{"compound": "initially bare Si(100), with buckled dimers (p(2×2)), after adsorbing 6.8 HBr per nm²", "system": "1.18 nm² cell", "method": "r2SCAN+rVV10", "remark": "a rebuilt layer, which a real surface needn't reach; from a provisional projection", "mean ICOHP per intact Si–Si back bond in the modified surface, surface Si carrying 1 added H [eV]": -5.45}